gas-phase reaction HCl + SiH3OSiOSiH3 → SiHCl(OSiH3)2, second reactant: a molecular model of a twofold Si, which is a silylene; surface modeled: silica / CCSD(T)//ωB97X-D3(BJ) (remark: not checked against measurements) / activation enthalpy at 298 K (from separated reactants, singlet path): 50.8 kJ/mol
a 3-atom Co cluster on α-cristobalite SiO2(101) with 4.9 F per nm², lowest form found, unreacted with the surface / rev-vdW-DF2 (remark: the same calculation in r2SCAN+rVV10 missed its lab check; rests on an intact structure that is metastable against reacting with the surface; the flat form isn't level) / binding energy per atom against isolated adatoms (positive if bound): 1.94 eV / energy to detach one atom as an isolated adatom: 2.94 eV / energy per atom relative to the bulk metal: 3.08 eV / binding energy per atom against free atoms (positive if bound): 2.09 eV
a-InGaZnO4 functionalized with OH at 6.9 groups/nm², Cl atom (bonded to Al; accepting an H bond from O; one of 2 alike) of intact adsorbed AlCl3, 0.86 nm⁻² coverage / r²SCAN+rVV10 (remark: one small patch, and a learned potential made the glass; the surface is metastable, as it has a lower form; a bond of the surface opens) / bond length Cl-Al: 2.14 Å / hydrogen-bond length from H to its acceptor (accepted from O): 2.36 Å / height above the adsorbate-free surface's top heavy atom: 2.2 Å
RuOF4* + Zn* → RuOF3* + ZnF* on Ru(0001) / harmonic transition-state theory on r²SCAN+rVV10//rev-vdW-DF2 (remark: the same calculation in rev-vdW-DF2 missed its lab check on barriers; the saddle is only one stage's, and another may be higher; DFT didn't follow the whole path) / log10 of the forward rate constant in s⁻¹ (200 °C, per site at unit coverages): 12.8 / log10 of the forward rate constant in s⁻¹ (300 °C, per site at unit coverages): 12.7 / log10 of the forward rate constant in s⁻¹ (400 °C, per site at unit coverages): 12.7 / log10 of the backward rate constant in s⁻¹ (300 °C, per site at unit coverages): 6.3